Calculated properties

When Zr4S5Se3 (Pm) (on the lattice of Pt4S5Se3) is calculated with PBE+D3(BJ), the nearest-neighbor distance averaged over all atoms is 2.501 angstrom and the average nearest-neighbor distance at the 6-coordinate Zr site is 2.557 angstrom.